Computed values

Q: What does HISS give for an O vacancy near the interface of amorphous ZrO2 on amorphous Al2O3 (5.4 Å into the amorphous ZrO2 from interface 1, at a site bonded to 3 Zr) (remark: one site in one model; a metastable level in HSE06; the same calculation in HSE06 missed its lab check)?
A: The transition level above valence band of amorphous ZrO2 (+1/0) is 4.59 eV.